{"formula": "MgZn₂Cl₆", "sg": "C2/m", "xc": "r2SCAN+D3(BJ)", "computed bandgap [eV]": 5.12}
{"formula": "Mg2Y2CuAu3", "sg": "I4mm", "xc": "HSE12s", "computed bandgap [eV]": 0.00}